Computed values

Calculations on Ge2H6 adsorbed on amorphous SiO2 with a methylated surface, used as a model of SiOCH, having 2.8 Si-CH3 and 1.4 OH per square nanometer (in-plane cell area 1.45 nm²) with transition-state theory on ωB97M-V//r2SCAN+rVV10 (remark: not checked against measurements; one patch of a glass that a learned potential made; the slab may have a lower form) yield a Arrhenius activation energy of molecular desorption (250 °C) of 0.38 eV, a log10 of the rate constant of molecular desorption in s⁻¹ (150 °C) of 11.2, a log10 of the rate constant of molecular desorption in s⁻¹ (250 °C) of 12.1, a log10 of the rate constant of molecular desorption in s⁻¹ (350 °C) of 12.6 and a log10 of the rate constant of molecular desorption in s⁻¹ (450 °C) of 13.0.

With transition-state theory on rev-vdW-DF2//r2SCAN+rVV10, we obtain for MoOF4 adsorbed on a full inhibitor layer of bis(dimethylamino)dimethylsilane (bound by SiMe2(NMe2)2 → SiC4H12N* + C2H6N*; 1.3 per nm²) on clean tungsten (110) surface (in-plane cell area 1.48 nm²) (remark: not checked against measurements; with estimated vibrations) a Arrhenius activation energy of molecular desorption (400 °C) of 1.11 eV, a log10 of the rate constant of molecular desorption in s⁻¹ (250 °C) of 6.9, a log10 of the rate constant of molecular desorption in s⁻¹ (400 °C) of 9.3 and a log10 of the rate constant of molecular desorption in s⁻¹ (550 °C) of 10.8.

With transition-state theory on r2SCAN+rVV10, we obtain for dichlorobis(cyclopentadienyl)hafnium adsorbed on a full inhibitor layer of butanethiol (bound by BuSH → C4H9S* + ½ H2; 5.7 per nm²), less one molecule per cell, on clean ruthenium (0001) surface (in-plane cell area 1.57 nm²) (remark: not checked against measurements; with estimated vibrations) a Arrhenius activation energy of molecular desorption (250 °C) of 0.50 eV, a log10 of the prefactor of molecular desorption in s⁻¹ (250 °C) of 17.6, a log10 of the rate constant of molecular desorption in s⁻¹ (150 °C) of 11.7 and a log10 of the rate constant of molecular desorption in s⁻¹ (250 °C) of 12.9.

With transition-state theory on optB88-vdW//r2SCAN+rVV10, we obtain for tricarbonyl(2,3-dimethylbutadiene)ruthenium adsorbed on a full inhibitor layer of acetylacetone (enol) (bound by Hacac + NH2* → C5H7O2* + NH3; 3.4 per nm²), less one molecule per cell, on amorphous Si3N4 surface with 4.3 NH2 nm⁻² and 4.3 NH nm⁻² (in-plane cell area 1.16 nm²) (remark: not checked against measurements; one patch of a glass that a learned potential made; the slab has a lower form; with estimated vibrations) a Arrhenius activation energy of molecular desorption (250 °C) of 0.96 eV, a log10 of the rate constant of molecular desorption in s⁻¹ (150 °C) of 6.9, a log10 of the rate constant of molecular desorption in s⁻¹ (250 °C) of 9.2 and a log10 of the rate constant of molecular desorption in s⁻¹ (350 °C) of 10.6.

With transition-state theory on r2SCAN+rVV10, we obtain for MoCl5 adsorbed on a full inhibitor layer of butyl(dimethylamino)dimethylsilane (bound by SiMe2(nBu)(NMe2) + H* → SiC6H15* + C2H7N; 2.7 per nm²) on OH-terminated amorphous Al2O3 (7.2 OH nm⁻²) (in-plane cell area 1.11 nm²) (remark: not checked against measurements; one patch of a glass that a learned potential made; the slab has a lower form; with estimated vibrations) a Arrhenius activation energy of molecular desorption (400 °C) of 0.50 eV, a log10 of the prefactor of molecular desorption in s⁻¹ (400 °C) of 16.5, a log10 of the rate constant of molecular desorption in s⁻¹ (250 °C) of 11.7 and a log10 of the rate constant of molecular desorption in s⁻¹ (400 °C) of 12.8.

Calculations on (ethylcyclopentadienyl)(pyrrolyl)ruthenium adsorbed on hydroxylated m-ZrO2(-111) slab carrying 4.5 bridging OH per nm² (in-plane cell area 1.33 nm²) with transition-state theory on rev-vdW-DF2//r2SCAN+rVV10 (remark: not checked against measurements) yield a Arrhenius activation energy of molecular desorption (250 °C) of 1.30 eV, a log10 of the rate constant of molecular desorption in s⁻¹ (150 °C) of 3.1, a log10 of the rate constant of molecular desorption in s⁻¹ (250 °C) of 6.1, a log10 of the rate constant of molecular desorption in s⁻¹ (350 °C) of 8.1 and a log10 of the rate constant of molecular desorption in s⁻¹ (450 °C) of 9.5.

Calculations on MoCl5 adsorbed on a full inhibitor layer of pyrrole (bound by pyrrole → C4H4N* + ½ H2; 4.6 per nm²), less one molecule per cell, on clean molybdenum (110) surface (in-plane cell area 1.54 nm²) with transition-state theory on rev-vdW-DF2//r2SCAN+rVV10 (remark: not checked against measurements; the inhibitors move aside, over an unknown barrier; with estimated vibrations) yield a Arrhenius activation energy of molecular desorption (400 °C) of 2.81 eV, a log10 of the rate constant of molecular desorption in s⁻¹ (250 °C) of -9.1, a log10 of the rate constant of molecular desorption in s⁻¹ (400 °C) of -3.0 and a log10 of the rate constant of molecular desorption in s⁻¹ (550 °C) of 0.8.

With transition-state theory on optB88-vdW//r2SCAN+rVV10, we obtain for trichloro(cyclopentadienyl)hafnium adsorbed on TiN(111) with θ(O) = 1 at the next N sites and θ(H) = 1/3 on top of the O (in-plane cell area 0.93 nm²) (remark: not checked against measurements) a Arrhenius activation energy of molecular desorption (250 °C) of 0.90 eV, a log10 of the rate constant of molecular desorption in s⁻¹ (150 °C) of 7.0, a log10 of the rate constant of molecular desorption in s⁻¹ (250 °C) of 9.1, a log10 of the rate constant of molecular desorption in s⁻¹ (350 °C) of 10.5 and a log10 of the rate constant of molecular desorption in s⁻¹ (450 °C) of 11.5.

With transition-state theory on r2SCAN+rVV10, we obtain for H2O adsorbed on a full inhibitor layer of benzotriazole (bound by benzotriazole → C6H4N3* + ½ H2; 4.7 per nm²) on bare Cu(111) (1.48 nm² cell) (remark: this method missed its lab check on layers' densities and losses; includes a rearrangement of the surface) a Arrhenius activation energy of molecular desorption (250 °C) of 0.45 eV, a log10 of the prefactor of molecular desorption in s⁻¹ (250 °C) of 17.0, a log10 of the rate constant of molecular desorption in s⁻¹ (150 °C) of 11.6 and a log10 of the rate constant of molecular desorption in s⁻¹ (250 °C) of 12.7.

Calculations on (cyclopentadienyl)tris(dimethylamido)hafnium adsorbed on a-Si2N2O (NH2: 1.7 nm⁻², OH: 3.4 nm⁻², NH: 3.4 nm⁻²) (in-plane cell area 1.18 nm²) with transition-state theory on ωB97M-V//r2SCAN+rVV10 (remark: not checked against measurements; one patch of a glass that a learned potential made; the slab has a lower form) yield a Arrhenius activation energy of molecular desorption (250 °C) of 0.93 eV, a log10 of the rate constant of molecular desorption in s⁻¹ (150 °C) of 8.3, a log10 of the rate constant of molecular desorption in s⁻¹ (250 °C) of 10.5, a log10 of the rate constant of molecular desorption in s⁻¹ (350 °C) of 11.9 and a log10 of the rate constant of molecular desorption in s⁻¹ (450 °C) of 12.9.